amorphous InGaZnO4 with 6.9 OH per nm², surface Ga atom (bonded to H and 3 O; 0.9 Å below the adsorbate-free surface's top heavy atom) beside reacted trisilylamine (split into H8NSi3 (on O) and H (on Ga)), coverage 0.86 per nm² / PBEsol ΔSCF on r2SCAN+rVV10 geometries (remark: its lab check passed, but had no case like this; one small patch, and a learned potential made the glass; the surface is metastable, as it has a lower form; other products may be lower) / Ga 2p3/2 binding energy shift relative to the substrate peak 0.25 eV
parallel-stacked bilayer H-MoTe₂ (AbA BcB), P⊥ = 8 GPa, sites bottom → top, anions uppercase / r2SCAN+rVV10 (remark: not checked against measurements) / interlayer distance between facing atomic planes 2.917 angstrom / out-of-plane potential difference (top minus bottom, in vacuum) -134.0 mV / rigid-layer shear mode frequency 29.9 cm^-1 / ω_LBM (rigid layers) 48.6 cm^-1 / valence-band splitting Δv(K) between the two highest bands 172 meV / V_top − V_bottom (mean electrostatic potential at each layer's atoms) -127.6 mV
H_i close to the Si(110)–SiO₂ boundary, 0.0 Å into Si from interface 2, 1 O bond(s) at q = +1, 1 Si bond(s) at q = -1 / HSE06 (remark: one site in one model; its depth differs with its charge; this method missed its lab check; includes rebonding) / mass-weighted structural difference between the equilibrium geometries in charge states +1 and -1 5.6 amu^½ Å
OH-terminated amorphous HfO₂ (6.7 OH nm⁻²), reaction [C2H5O]* + HfCp(NMe2)3 → NMe2* + [C2H5O]Hf(C5H5)(NMe2)2 (HfCp(NMe2)3 = (cyclopentadienyl)tris(dimethylamido)hafnium) at a full inhibitor layer of ethanol (bound by EtOH + OH* → C2H5O* + H2O; 5.9 per nm²), 1.19 nm² supercell / rev-vdW-DF2//r2SCAN+rVV10 (remark: not checked against measurements; in the adsorbed product the ligand only bridges to the surface; one patch of a glass that a learned potential made) / reaction energy from the separated reactants to the adsorbed products 2.09 eV
atomic Ni adsorbed on Al/Ni-terminated NiAl(110) precovered with 7.5 Al(CH3) per nm², surface cell area 0.94 nm² / rev-vdW-DF2 (remark: this method missed its lab check on clean surfaces) / E_form relative to bulk Ni -0.46 eV / coverage-induced change in adsorption energy from the clean surface (positive if weaker) -1.42 eV
silicon-I, iron on a lattice site, charge +1, spin 3/2, about Cs symmetry, nucleus: Si with 3 Si at 2.35 Å and 1 Fe at 2.43 Å, 2.43 Å from the atom with the most spin / HSE06 (remark: not fully relaxed; may be spin-contaminated; not a gapped ground state in this method; sensitive to the k-mesh; rough, as it's sensitive to the k-mesh; the isotropic part lacks core polarization) / smallest-magnitude principal value of the ²⁹Si hyperfine tensor 33.3 MHz / ²⁹Si hyperfine parameter A2 (principal values ordered by magnitude) 33.5 MHz / ²⁹Si principal hyperfine coupling constant of largest magnitude 64.1 MHz
interstitial hydrogen near the interface between amorphous HfO₂ and the underlying amorphous InGaZnO₄, host a-HfO₂, depth from interface 1: 1.3 Å, bonded neighbors: 1 O at q = +1, 2 Hf at q = -1 / HISS (remark: one site in one model; shallow levels aren't counted) / most stable charge state over the full EF range of the a-InGaZnO₄ bandgap 1 e
complex of H with a Ge dangling bond (three Ge neighbors) in the vicinity of the Ge(001)/SiO₂ interface, 0.7 Å from interface 1 on the Ge side / HSE06 (remark: one site in one model) / total spin magnetisation in charge state 0 0.00 μ_B
beta-silicon nitride (P6₃/m), phosphorus replacing silicon paired with a nitrogen monovacancy, defect charge 0, N site with CN = 3, host d(N–Si) = 1.73–1.74 Å / r²SCAN (remark: such values missed their lab check; the frozen core may make Si's shifts 10 to 20% too large) / initial-state ΔEB(Si 2p), defective minus perfect crystal, for a single atom 2.2 Å from the defect centre (lower signed value of 2 site types there) -0.14 eV / Si 2p BE shift vs. defect-free bulk in the initial-state approximation (single atom 2.2 Å from the defect centre, higher-valued of 2 environments at this distance) -0.01 eV / initial-state Si 2p core-level shift ΔEB with respect to the perfect crystal for the atom at 3.0 Å from the defect centre 0.18 eV / initial-state Si 2p core-level shift ΔEB with respect to the perfect crystal for the atom at 3.2 Å from the defect centre 0.12 eV / initial-state Si 2p core-level shift ΔEB with respect to the perfect crystal for the atom at 3.5 Å from the defect centre 0.02 eV / initial-state Si 2p core-level shift ΔEB with respect to the perfect crystal for the atom at 3.7 Å from the defect centre -0.10 eV
clean strained-Ge (001) surface (2×1, −3.0% in-plane strain), reaction SiH3CH3(g) → SiH2CH3* + H* (dissociative adsorption) at the two atoms of one dimer (bare Ge and bare Ge), 2.41 nm² surface cell / r2SCAN+rVV10 (remark: not checked against measurements) / adsorption energy before reaction (negative if bound) -0.51 eV / reaction energy from separated reactants to product -1.60 eV
α-cristobalite SiO2(101) with 4.9 single silanols per nm², loss peak (mostly the O-H stretch of hydrogen-bonded OH bonded to Si; the lower in wavenumber of 2 such) in the infrared difference spectrum (after less before, reacting groups only, field normal to the surface, 20 cm-1 line width) of the step Hf-O-H* + ZrCl4 → Hf-O-ZrCl3* + HCl (earlier: HfCl4 binds at O-H and loses Cl as HCl, then H2O replaces the grafted group's Cl with OH, releasing HCl (three times)), 1.6 nm² cell / r2SCAN+rVV10 (remark: such values missed their lab check in r2SCAN+rVV10; the product may have lower forms) / harmonic vibrational wavenumber ν̃ 3331 cm^-1
clean (110) surface of molybdenum, inhibitor layer of 1,2,4-triazole (bound by triazole → C2H3N3*), 1.54 nm² supercell / optB88-vdW//r2SCAN+rVV10 (remark: r2SCAN+rVV10 missed its lab check on layers' densities and losses) / saturation coverage θ_sat (filled until no sites remain or further molecules gain over 2.0 eV less than the first) 2.6 molecules per nm²